DFT results

Formula & System & Theory & Remark & Result \\
\hline
SiO2 on Si(110) & Si atom (bonded to 3 Si at 2.35 to 2.40 Å; 2.2 Å from the defect's centre; 4.6 Å into the Si from the interface) at a Si vacancy (charge -1; spin moment 1 μB; 4.8 Å into the Si from the interface) in a stack & PBEsol ΔSCF on HSE06 geometries & atoms' shifts narrowly missed their lab check; one small model of the interface; the frozen core made Si's shifts 12% too large in test molecules & initial-state Si 2p binding energy shift relative to the same atom in the defect-free structure -0.39 eV \\
SiO$_2$ on the basal planes of 4H-SiC & Si atom (bonded to 1 H at 1.48 Å and 3 C at 1.86 to 1.88 Å; bonded to the added H; 0.9 Å into the 4H-SiC from the interface at the Si face (0001) of 4H-SiC) at interstitial H (charge 0; spin moment 1 μB; 0.6 Å into the amorphous SiO2 from the interface at the Si face (0001) of 4H-SiC) in a stack & PBEsol ΔSCF on HSE06 geometries & atoms' shifts narrowly missed their lab check; one small model of the interface; the frozen core made Si's shifts 12% too large in test molecules & silicon 2p chemical shift excluding final-state screening, referred to the average photoemission line inside the defect-free SiC (4H polytype) -0.47 eV; Si 2p final-state shift with respect to the mean line in the interior of pristine 4H-SiC 0.19 eV \\